Ga1 P1 Se4 (P$\bar{4}$2c), Cl on the Se site, 1 in 32 / N12 / total spin magnetic moment of the cell 1 μ_B / max. atomic spin moment m$_{s}$ 0.196 μ_B
H6 Mg2 Sr1 (P4/mmm), neutral H vacancy (site 1 of 3), 72-atom cell / r2SCAN / total spin magnetic moment of the cell 1 μ_B / max. atomic spin moment m$_{s}$ 0.023 μ_B
Cd1 Se2 Te2 Zn3 (Amm2), Bi on the Te site (next to 2 Cd and 2 Zn), 1 in 8 / r2SCAN+D3(BJ) / total spin magnetic moment of the cell 1 μ_B / max. atomic spin moment m$_{s}$ 0.235 μ_B
ilmenite-type zinc metasilicate, Sb on the Si site, 1 in 8 / LDA / total spin magnetic moment of the cell 0.925 μ_B / max. atomic spin moment m$_{s}$ 0.224 μ_B
Cd1 In1 P1 S1 (R3m), Au on the Cd site, 1 in 7 / HSE06 (remark: doubtful) / total spin magnetic moment of the cell 0.250 μ_B / max. atomic spin moment m$_{s}$ 0.023 μ_B
CaSi2O5 (P-1), B substituting for Si (site 2 of 5), 1 in 8 / optB86b-vdW / total spin magnetic moment of the cell 1 μ_B / max. atomic spin moment m$_{s}$ 0.570 μ_B
Cr2 O6 Sc1 V1 (R3), Mg on the Cr site (site 1 of 2), 1 in 8 / r2SCAN / total spin magnetic moment of the cell 14 μ_B / max. atomic spin moment m$_{s}$ 2.532 μ_B
Mo2VSe2Te4 (P3m1), As substituting for Se (site 1 of 2), 1 in 8 / r2SCAN / total spin magnetic moment of the cell 5.003 μ_B / max. atomic spin moment m$_{s}$ 1.435 μ_B
Ca2 N4 Sr1 W1 (Pmn2$_{1}$), K on the Sr site, 1 in 4 / PBEsol / total spin magnetic moment of the cell 0.992 μ_B / max. atomic spin moment m$_{s}$ 0.110 μ_B
BSF (Amm2), neutral Li interstitial, 24-atom cell / DD-r2SCANH (remark: doubtful) / total spin magnetic moment of the cell 0.250 μ_B / max. atomic spin moment m$_{s}$ 0.022 μ_B
Ba1 F5 Ti1 (C2/c), neutral H interstitial, 42-atom cell / r2SCAN+D3(BJ) / total spin magnetic moment of the cell 5 μ_B / max. atomic spin moment m$_{s}$ 0.741 μ_B
Al4 Cu5 Ni1 (P3m1), Sn on the Al site (site 1 of 4), 25% Sn / PBEsol (remark: doubtful) / total spin magnetic moment of the cell 0.215 μ_B / max. atomic spin moment m$_{s}$ 0.217 μ_B
Sr4FeSbO8 (Cmmm), neutral O vacancy (next to 1 Fe), 28-atom cell / r2SCAN+rVV10 (remark: not the ground state) / total spin magnetic moment of the cell 8 μ_B / max. atomic spin moment m$_{s}$ 3.680 μ_B
Ag1 Mn1 O2 (C2/m), neutral Mn vacancy, 36-atom cell / r2SCAN (remark: not the ground state) / total spin magnetic moment of the cell 29 μ_B / max. atomic spin moment m$_{s}$ 3.501 μ_B
LT-TiPtGe, Na on the Ge site, 1 in 8 / mBJ (remark: doubtful: the moment doesn't fit the electron count, so bands are partly filled on this k-mesh) / total spin magnetic moment of the cell 1.667 μ_B / max. atomic spin moment m$_{s}$ 0.431 μ_B
O8 Pb1 Zr3 (I$\bar{4}$2m), neutral Zr vacancy (4-fold site), 24-atom cell / r2SCAN / total spin magnetic moment of the cell 4 μ_B / max. atomic spin moment m$_{s}$ 0.808 μ_B